Simulation summary

| Formula | Case | Functional | Remark | NQCC C_Q for ¹⁷O [MHz] |
|---|---|---|---|---|
| InGaZnO4 in a low-density amorphous state at 5.24 g/cm³ | O atom (bonded to 2 Ga; 2.90 Å from the defect) at an O vacancy (charge 0; the missing O was bonded to 1 In, 1 Ga and 1 Zn; nearest metals Ga at 1.5 Å, Zn at 1.7 Å, In at 2.3 Å, Zn at 3.0 Å and Zn at 3.2 Å) | LAK on r2SCAN geometries | such values missed their lab check; a learned potential made the glass; the structure isn't a minimum in HSE06 | 4.31 |